Computed values

ordered In0.6Al0.4P (C2), (100) facet, d_slab = 18.1 Å by MS0 -> ionization energy 4.8 eV
NbRh2Pt (P4/mmm), V substituting for Nb, 1 in 8 by HSE06 hybrid DFT -> substitution energy 1.1 eV
Pd5Au2Zn2 (C2/m), (010) facet, d_slab = 7.9 Å by HISS (remark: doubtful) -> density of states within about 0.2 eV of the Fermi level 0.201 states/eV per atom
VPt2Pd6 (Fmmm) by PET-OMat-S (machine-learned potential) -> shear modulus (Hill average) 66.30 GPa, Young's modulus (Hill average) 178.1 GPa, Poisson's ratio (Hill average) 0.343, longitudinal speed of sound in a polycrystal 4.571 km/s, transverse speed of sound in a polycrystal 2.236 km/s, elastic Debye temperature 303.1 K